Task: estimate the RPBE//PBE0-D3(BJ) result for the gas-phase reaction Al(CH2CHCH2)(C2H5)2 → Al(CH2CHCH2)(C2H5) + C2H5 (remark: not checked against measurements).
Answer: reaction enthalpy at 298 K 250.3 kJ/mol